Calculated properties

LiW (No. 51) by WC => theoretical E<sub>g</sub> 0.0 eV
Pb2ZrTiO6 (I4/m), +3% biaxial strain in the (001) plane by LDA => harmonic mean of the directional hole effective masses 0.582 m_e, E<sub>strain</sub> 20.57 meV per atom, mean in-plane stress (negative in compression) 8.669 GPa